DFT results

Within r²SCAN, Fe4Co3Ni [I4/mmm] is found to have a DOS near EF (about ±0.4 eV) of 0.667 states/eV per atom, a spin polarization ratio near the Fermi energy of -59.97 % and a largest on-site spin moment of 3.103 Bohr magnetons.

Within PBE, Cu₅PdP₂As₂ [Fmm2, no. 42] is found to have a DOS near EF (about ±0.4 eV) of 0.558 states/eV per atom and a ΔE_mix vs. Pmm2 Cu₃PAs and Pmm2 Pd₃PAs of 22.23 meV atom⁻¹.

Within PBEsol, Ti₃Mo₃C₂N₄ [P3m1, no. 156] is found to have a DOS near EF (about ±0.4 eV) of 0.424 states/eV per atom.

Within PBE, a neutral Cu vacancy defect in CuGaAl [F4̄3m, no. 216] (cell size N_atoms = 24) is found to have a DOS near EF (about ±0.4 eV) of 0.310 states/eV per atom.

Mo on a lattice site in hcp Re (1 of 36 replaced) was studied in PBEsol, where its DOS near EF (about ±0.4 eV) equals 0.848 states/eV per atom.

In on the Mo site (site 2 of 2) in TiMoN₂ [P3m1, no. 156] (1 of 8 replaced) was studied in r²SCAN, where its DOS near EF (about ±0.4 eV) equals 0.504 states/eV per atom.

Within PBE, W substituting for Mo in MoGe2 [Pnma] (25% W) is found to have a DOS near EF (about ±0.4 eV) of 0.152 states/eV per atom.

ordered Hf₀.₂₅Zr₀.₇₅N [Pm3̄m, no. 221] was studied in MS2, where its DOS near EF (about ±0.4 eV) equals 0.315 states/eV per atom and its ΔE_mix vs. Fm3̄m ZrN and Fm3̄m HfN equals 4.042 meV atom⁻¹.

A neutral Se-on-S antisite in TaWSSe₃ [P3m1, no. 156] (cell size N_atoms = 24) was studied in r²SCAN+D3(BJ), where its DOS near EF (about ±0.4 eV) equals 0.336 states/eV per atom.

Within PBEsol, Zr on the Sr site in SrAl₄ [I4/mmm, no. 139] (1 of 5 replaced) is found to have a DOS near EF (about ±0.4 eV) of 0.439 states/eV per atom.

Within LDA, ordered TaTeSe₀.₅S₀.₅ [P3m1, no. 156] is found to have a DOS near EF (about ±0.4 eV) of 0.562 states/eV per atom.

A neutral C vacancy defect in Sr₂Sc₂CAs₂ [P6̄m2, no. 187] (cell size N_atoms = 28) was studied in PBEsol, where its DOS near EF (about ±0.4 eV) equals 0.500 states/eV per atom.